zinc-blende Si₀.₅Ge₀.₅, defect pair of a hydrogen interstitial and boron incorporated on the germanium sublattice, an ordered alloy, charge -1, spin 1/2, about C3v symmetry, nucleus: Ge with 4 Si at 2.40 to 2.41 Å, 5.87 Å from the atom with the most spin, mean of 3 alike by hybrid DFT (HSE06) (remark: this charge is never the stable one; probably depends on the cell's size; the isotropic part lacks core polarization) -> ⁷³Ge A-tensor principal component with the smallest absolute value -21.1 MHz, germanium-73 hyperfine tensor eigenvalue with the middle absolute value -21.3 MHz, principal component of A(⁷³Ge) with the largest absolute value -22.7 MHz
diamond-cubic Ge in Fd3̄m, defect pair of an oxygen interstitial and a single vacancy, at the measured lattice, charge -1, spin 1/2, about Cs symmetry, nucleus: Ge with 4 Ge at 2.45 to 2.49 Å, 4.3 Å from the atom with the most spin by hybrid DFT (HSE06) (remark: probably depends on the cell's size; sensitive to the k-mesh; the isotropic part lacks core polarization) -> ⁷³Ge A-tensor principal component with the smallest absolute value -16.0 MHz, germanium-73 hyperfine tensor eigenvalue with the middle absolute value -16.5 MHz, principal component of A(⁷³Ge) with the largest absolute value -21.3 MHz